Within HSE06 hybrid DFT, polar orthorhombic Hf<sub>0.25</sub>Zr<sub>0.75</sub>O<sub>2</sub> (space group 29) with cation-site Al at 6.25% and compensating O vacancies on 1.56% of the O sublattice (mechanically free, single Zr<sub>23</sub>Hf<sub>7</sub>Al<sub>2</sub>O<sub>63</sub> SQS, monodomain, long axis as 1, polarization as 3, sign of P taken from the fluorite reference) (remark: not checked against measurements) is found to have an e<sub>31</sub> of -1.57 C m⁻², an e<sub>32</sub> of -1.55 C m⁻², an e<sub>15</sub> of -0.24 C m⁻² and an e<sub>24</sub> of 0.92 C m⁻². Within GGA-PBEsol, polar orthorhombic (Pca21) ZrO2 with Sc on 12.5% of the cation sites and compensating vacancies on 3.12% of the O sites ((001) film at 0% biaxial strain, one quasi-random Zr28Sc4O62 cell, single domain, axis 1 the long one and 3 along the polarization as counted from fluorite) (remark: not checked against measurements) is found to have an e<sub>31</sub> of 1.07 C m⁻², an e<sub>32</sub> of -1.44 C m⁻², an e<sub>15</sub> of 0.07 C m⁻² and an e<sub>24</sub> of 0.88 C m⁻². polar orthorhombic Hf<sub>0.5</sub>Zr<sub>0.5</sub>O<sub>2</sub> (space group 29) with cation-site Ho at 12.5% and compensating O vacancies on 3.12% of the O sublattice (mechanically free, single Hf<sub>14</sub>Zr<sub>14</sub>Ho<sub>4</sub>O<sub>62</sub> SQS, monodomain, long axis as 1, polarization as 3, sign of P taken from the fluorite reference) was studied in r2SCAN meta-GGA (remark: not checked against measurements), where its e<sub>31</sub> equals -0.24 C m⁻², its e<sub>32</sub> equals -1.09 C m⁻², its e<sub>15</sub> equals 0.16 C m⁻² and its e<sub>24</sub> equals 0.71 C m⁻².